When trigonal TaSiGe2 (P3m1, trigonal) is calculated with PET-OMAD-S (machine-learned potential), the E_form is 0.58 eV/atom.

When orthorhombic GeZrO3 (Amm2, orthorhombic) is calculated with DFT (PBE), the E_form is -2.35 eV/atom.

When BaEu2Ir4Ge16 (I4/mmm) is calculated with PBE+U, the net spin moment is 0.60 μB/atom.

We ran PET-OMat-S (machine-learned potential) on cubic Sr2NiWS6 (Fm-3m, cubic) and found that its Voigt–Reuss–Hill shear modulus is 12.02 GPa, its Hill-averaged Young's modulus is 34.08 GPa, its elastic modulus C11 is 78.06 GPa, its elastic modulus C12 is 65.02 GPa and its elastic modulus C44 is 18.08 GPa.

We ran PET-MAD-S 1.6 (machine-learned potential) on trigonal Al6N5As (P3m1, trigonal) and found that its lowest Γ-point phonon frequency excluding acoustic modes (imaginary reported as negative) is 33.52 cm^-1.

When tetragonal SbGaN2 (P-4m2, tetragonal) is calculated with DFT (PBE), the mass density is 6.032 g/cm^3, the mean NN distance is 2.077 Å, the lattice parameter a is 3.404 Å, the lattice constant c is 5.214 Å and the mean Sb-site bond distance (CN = 4) is 2.306 Å.

We ran r2SCAN meta-GGA on tetragonal ScSi2NbO8 (I-4m2, tetragonal) (remark: doubtful: it includes the strain energy of another functional's geometry) and found that its E_form is -3.14 eV/atom.

When K2Sn2Se5 (C2/c) is calculated with DFT (PBEsol), the calculated direct band gap is 1.028 eV.

When hexagonal WOSe (P-6m2, hexagonal) is calculated with rev-vdW-DF2, the lattice parameter a is 3.031 Å, the lattice constant c is 11.84 Å, the mass density is 9.831 g/cm^3 and the mean NN distance is 2.314 Å.

We ran RPBE on monoclinic Fe3CoB4 (Pm, monoclinic) (-3% uniaxial strain along [010]) and found that its calculated E_gap is 0.00 eV.

When Ge2Ga2Te5 (P-3m1) is calculated with DFT-LDA, the atomic volume is 25.8 Å³ per atom.

We ran PET-OMat-S (machine-learned potential) on trigonal Zr4Al2CN (P-3m1, trigonal) (remark: without LO-TO splitting) and found that its highest phonon wavenumber at q = 0 (without LO–TO splitting) is 575 cm^-1.